Simulation summary

compound  space group  functional  lowest q = 0 optical phonon frequency ν$_{opt}$ (minus sign if imaginary) [cm-1]
CoCu2  I4/mmm  PET-OMat-S (machine-learned potential)  146.3